Simulation summary

clean (111) surface of copper, C atom (bonded to 3 H and C) of intact adsorbed HexSH, adsorbate coverage of 0.67 per nm² by r2SCAN on r2SCAN+rVV10 geometries => ground-state partial charge on C from Bader analysis 0.02 e, Bader charge of C with the core hole (hole charge included) -1.11 e, ΔN_Bader of the adsorbate (core-hole state minus ground state, overestimates charge transfer) 0.27
gaseous PtCl2(PMe3), name: dichloro(trimethylphosphine)platinum by ωB97M-V//ωB97X-D3(BJ) (remark: not checked against measurements) => vertical ionization energy 8.38 eV, IP_ad 8.14 eV, vertical electron affinity 1.10 eV, adiabatic electron affinity EA_ad 1.66 eV, E(neutral) − E(anion) at the anion's equilibrium geometry 2.83 eV
bixbyite In2O3 (Ia-3), Zr on In's site next to interstitial O, in its lowest form at each charge by DD-r2SCAN (remark: not checked against measurements) => lowest eigenvalue of the elastic dipole tensor in charge state +1, with the Fermi level at the VBM (positive for lattice expansion) 6.1 eV, elastic dipole tensor, middle principal component, q = +1, EF at VBM, positive if the defect expands the lattice 7.4 eV, largest principal value of the elastic dipole tensor in charge state +1 with the Fermi level at the VBM (positive for lattice expansion) 11.6 eV
reaction chd* → cyclo[CH2CHCHCHCHCH]* + H* on Ru(0001) precovered with 1.3 dmpd per nm², 1.59 nm² cell, chd: 1,3-cyclohexadiene, dmpd: 2,4-dimethylpentadienyl by RPBE//rev-vdW-DF2 (remark: the clean surface's cell may differ in width) => ETS(covered) − ETS(clean), both relative to the gas phase 0.62 eV
amorphous phase of In-Ga-Zn-O with 2:1:1 cation stoichiometry, O atom (neighbours Zn at 1.87 Å (which has 4 O), Ga at 1.93 Å (5 O), In at 2.11 Å (5 O); 2.56 Å from the defect) at interstitial H (charge -1; as H on metal; nearest metals In at 1.8 Å, In at 2.1 Å, In at 2.8 Å, Ga at 3.1 Å and In at 3.2 Å) by r2SCAN ΔSCF (remark: not checked against measurements; a learned potential made the glass; usually not the lowest form at this charge; without the cell's charged background, about 0.2 eV higher per unit of positive charge) => O 1s core-level binding energy shift relative to the O average in the defect-free film -0.44 eV
hydrogen interstitial defect in amorphous In-Sn-Zn oxide of metal composition In:Sn:Zn = 3:1:2, S6 (145-atom structural model) by HISS (remark: a learned potential made the glass; the activation energy is too high, to judge by measurements on In-Ga-Zn oxides) => migration energy for long-range transport measured from the global-minimum site, charge state +1 1.27 eV
a-Al₂O₃ on a-SiO₂, O atom (bonded to 3 Al at 1.78 to 1.92 Å; 2.7 Å from the defect's centre; 0.5 Å into the amorphous Al2O3 from the interface) at interstitial O (charge -2; 0.4 Å into the amorphous SiO2 from the interface) in a stack by HSE (remark: one small model of the interface; includes a wider rearrangement of the stack; atoms move off their sites; a lower structure may be missing) => ground-state intrinsic atomic orbital (IAO) charge on the oxygen atom -0.93 e
adsorbed N,N'-dimethylacetamidinate on Al-terminated NiAl(100), 1.0 nm² cell, Me-amd: N,N'-dimethylacetamidinate by rev-vdW-DF2 => work function at an adsorbate density of 4.0 nm⁻² 1.75 eV, average net Bader charge on each adsorbate at 4.0 nm^-2 -1.04 e
surface reaction CCCHC(C)O* → CCCHCC* + O* over θ-CuAl₂(101) (Al/Cu termination) by rev-vdW-DF2 (remark: this method missed its lab check; the surface itself rearranges; a much lower path may exist) => ETS − EIS, with the adsorbed reactant as initial state 1.23 eV
Al(N(CH3)2)2Cl adsorbed on Al/Ru-terminated RuAl(110) by RPBE//rev-vdW-DF2 (remark: the same calculation in rev-vdW-DF2 missed its lab check on binding energies) => adsorption Gibbs free energy ΔG_ads(T, p) at T = 200 °C and p = 10 Pa, harmonic approximation 0.43 eV, adsorption Gibbs free energy ΔG_ads(T, p) at T = 300 °C and p = 10 Pa, harmonic approximation 0.74 eV, adsorption Gibbs free energy ΔG_ads(T, p) at T = 400 °C and p = 10 Pa, harmonic approximation 1.06 eV
the gas-phase ligand exchange HfI4 + SiH(CH3)3 → HfHI3 + SiI(CH3)3 by ωB97X-D3(BJ) => ΔS‡(298 K, 1 bar) relative to separated reactants on the singlet surface -168.3 J/(mol K), zero-point vibrational energy contribution to the enthalpy of activation from separated reactants along the singlet path 2.9 kJ mol⁻¹
single molybdenum atom adsorbed on a suspended MoSi₂N₄ monolayer by rev-vdW-DF2 (remark: such values missed their lab check) => (+1/0) thermodynamic transition level above the valence band edge 0.80 eV, (+1/0) thermodynamic transition level below the conduction band edge 0.96 eV, CTL (+1/0) w.r.t. vacuum -4.78 eV
SnO₂(110) (rutile, fluorinated, F coverage 9.3 nm⁻²), reaction Sn* + DME(g) → Sn(DME)* (DME = 1,2-dimethoxyethane) at a top Sn atom (originally bonded to 5 O and 1 F), 1.29 nm² surface cell by rev-vdW-DF2//r2SCAN+rVV10 (remark: not checked against measurements; a state may be metastable; sensitive to the slab's thickness) => ligand uptake energy (negative = exothermic) 0.76 eV
densified amorphous SiO2, reaction Si-O + HCl → Si-Cl + H-O of one molecule with one Si-O bond, at one 1.65 Å bond picked for a low transition state, with the attacked Si bonded to 4 O, and the leaving O to 2 Si at an angle of 116° to the bond, in the product by r2SCAN+rVV10 (remark: the glass is a bond-switching model) => separation between the Si under attack and the departing O 3.41 Å, Si–Cl_mol distance at the attacked Si 2.01 Å, distance between the Cl of the molecule and the transferred H 3.59 Å, O···H distance (leaving atom to transferred atom) 0.97 Å
rutile TiO2 (P42/mnm), Rh on Ti's site, charge 0, spin 1/2, about C2h symmetry, nucleus: Ti with 6 O at 1.92 to 1.99 Å, 3.58 Å from the atom with the most spin, mean of 4 alike by DD-PBE0 on HSE06 geometries => N↑ − N↓ in the atom's Voronoi cell 0.001 electrons
m-HfO₂(010) with TiN(001) top and bottom electrodes, added Mg atom (bonded to 5 O at 1.92 to 2.38 Å; 3.2 Å into the monoclinic HfO2(010) from the electrode's outer plane) at Mg on Hf's site (3.2 Å into the monoclinic HfO2(010) from the electrode's outer plane) in a stack by PBEsol ΔSCF on r2SCAN geometries (remark: atoms' shifts narrowly missed their lab check; one small model of the interface; the stack has a lower, rebuilt form; the oxide's binding energies are probably too high) => Mg 2p BE (vs. EF, calibrated to one measured line) 50.28 eV
ferroelectric orthorhombic hafnia, W dopant on a Hf site, charge +1, spin 1/2, about C1 symmetry, nucleus: W with 7 O at 1.93 to 2.20 Å, part of the defect and with the most spin by r2SCAN on HSE06 geometries (remark: the electron may be partly the host's own) => N↑ − N↓ in the atom's Voronoi cell 0.741 electrons
SiH₂I on Si-terminated CoSi₂(111) with 9.0 Cl atoms per nm² preadsorbed, surface cell area 1.12 nm² by rev-vdW-DF2 (remark: the surface itself rearranges; the layer rearranges into a higher form than its reference, and a lower one may exist; may include a further rebuilding of the surface) => net QTAIM charge on the adsorbate 0.09 e, change in work function due to adsorption -0.28 eV, highest harmonic wavenumber of the adsorbate 2237 cm^-1
reaction HiPr-amd* → iPr-amd* + H* on Ni/Si-terminated NiSi(010) (axes b < a < c), HiPr-amd: N,N'-diisopropylacetamidine, iPr-amd: N,N'-diisopropylacetamidinate by RPBE//rev-vdW-DF2 (remark: not checked against measurements; may include a sideways shift of the top layer, which this method favours) => energy change of the surface reaction, each species adsorbed on its own -0.47 eV
second transition state in the aqueous oxidation of the Si-As bond of SiH2(OH)-AsH2 (a cluster model of arsenic-doped silicon) by H2O2 with F⁻, 3 further explicit waters, etchant at 1 mol/L, its parts already together, multistep oxidation; at this point: Si-As breaks by B3LYP-D4/C-PCM => r(Si–As_leaving) 3.104 Å, imaginary frequency magnitude 72 cm^-1
wurtzite zinc(II) oxide (P6₃mc), Si dopant on a Zn site paired with a N dopant on an O site, charge +1, Cs symmetry, local vibrational mode: the 3rd highest of 10, mainly a stretch of O-Si by r²SCAN (remark: its lab check passed, but had no case like this) => harmonic vibrational frequency shift on substituting ³⁰Si for the defect's ²⁸Si -10.8 cm^-1, harmonic isotopic shift on replacing ¹⁶O with ¹⁸O at a site 1.69 Å from the defect's Si -6.1 cm^-1
hydroxylated hexagonal La2O3(0001), with 10.0 OH per nm², surface O atom (bonded to H and 2 La; accepting an H bond from O; 0.2 Å above the adsorbate-free surface's top heavy atom) beside the adsorbed product of the step O-Ta(NMe2)4* + H2O → O-Ta(NMe2)3(OH)* + HNMe2 (earlier: Ta(NMe2)5 binds at O-H and loses NMe2 as HNMe2), coverage 0.83 per nm² by PBEsol ΔSCF on r2SCAN+rVV10 geometries (remark: its lab check passed, but had no case like this; one of several forms of this termination; the surface is metastable, as it has a lower form; the substrate's O line converged slowly; the product may have lower forms; a little less sure, as it converged slowly) => ΔBE(O 1s) vs. the substrate peak 2.14 eV
pristine C54 TiSi₂(001), S atom (bonded to 2 Si and 2 Ti of the surface) of adsorbed atomic S, adsorbate coverage of 0.64 per nm² by r2SCAN ΔSCF on r2SCAN+rVV10 geometries (remark: its lab check passed, but had no case like this; the thin slab distorts; the surface is metastable, as it has a lower form) => S 2p3/2 binding energy (referenced to the Fermi level, calibrated to one measured line) 162.47 eV
gaseous CF3CH2OCF2CHF2, name: 1,1,2,2-tetrafluoroethyl 2,2,2-trifluoroethyl ether by G0W0@ωB97X-D3(BJ)//ωB97X-D3(BJ) => binding energy of occupied level 7, counted from the highest, with levels of like energy grouped 16.3 eV, binding energy of occupied level 8, counted from the highest, with levels of like energy grouped 17.1 eV, binding energy of occupied level 9, counted from the highest, with levels of like energy grouped 17.4 eV, binding energy of occupied level 10, counted from the highest, with levels of like energy grouped 17.7 eV, binding energy of occupied level 11, counted from the highest, with levels of like energy grouped 19.3 eV, binding energy of occupied level 12, counted from the highest, with levels of like energy grouped 19.5 eV